First-principles data

BaV2O6 (space group C222), (131) slab | r²SCAN | surface energy: 0.59 J/m²
Pb3Dy14S24 (space group C2) | HSE | density: 6.87 g/cm³ | energy above competing phases: 64 meV/atom